Crystal, System, Functional, Remark, Calculated band gap of the slab (before the kick) [eV]
"(001) face of monoclinic HfO2, reconstructed while bare and then modified by replacing O with 2 F at 8.5 per nm²", "recoil ejection of F from the surface, kick along the outward normal to the F atom, which has 3 F-Hf bonds to the surface and lies 2.54 Å below the highest atom, 1.06 nm² cell at 0 K", r2SCAN meta-GGA, on a coarse k-mesh that may miss the band edges, 4.28